DFT results

1. clean Rh(111), surface Rh atom (bonded to H and 9 Rh; level with the adsorbate-free surface's top heavy atom; one of 2 alike) beside reacted EtSH (split into C2H5S (on Rh) and H (on Rh)), adsorbed at an areal density of 1.01/nm²: r2SCAN ΔSCF on r2SCAN+rVV10 geometries (remark: its lab check passed, but had no case like this; other products may be lower) core-level Rh 3d5/2 binding energy (from the Fermi level, calibrated to one measured line) 306.81 eV, core-level Rh 3d5/2 binding-energy shift (relative to the substrate's own line) -0.41 eV, initial-state part of the Rh 3d5/2 shift (relative to the substrate's own line) -0.47 eV, final-state (screening) part of the Rh 3d5/2 shift (relative to the substrate's own line) 0.06 eV